Computed values

MoSn15Ge16Si31As in P1, no. 1
functional: r2SCANh
remark: the magnetic order is undecided
magnetic moment: 0.0 μB/atom

LaCuZn4 in P-6m2, no. 187
functional: r2SCAN
magnetic moment: 0.0 μB/atom

MgNi4O8 in R-3m
functional: r2SCAN+U
magnetic moment: 0.0 μB/atom

CaLaN3 in I41md, no. 109
functional: r2SCAN
magnetic moment: 0.0 μB/atom

MgAl2O4 in Imma
functional: r2SCAN+U
magnetic moment: 0.0 μB/atom

LiMg2AlTe4 in I-4, no. 82
functional: r2SCAN
magnetic moment: 0.0 μB/atom

LaHf2N3 in P63/mmc
functional: r2SCAN
magnetic moment: 0.0 μB/atom

CuAl31As31At in R3m, no. 160
functional: r2SCANh
magnetic moment: 0.0 μB/atom